We ran HSE06 on the F_O–La_Hf pair in monoclinic HfO2 (charge -1, spin 1/2, on the O site with 3 Hf at a mean 2.08 Å, about C1 symmetry, nucleus: Hf with 6 O at 2.07 to 2.28 Å and 1 F at 2.12 Å, with the most spin) (remark: this charge is never the stable one) and found that its net unpaired spin inside the atomic Voronoi polyhedron is 0.297 electrons, its s-orbital spin population in the atom's PAW sphere is 0.002 electrons, its PAW-sphere p spin population of the atom is 0.003 electrons and its integrated d spin density inside the atomic PAW sphere is 0.260 electrons.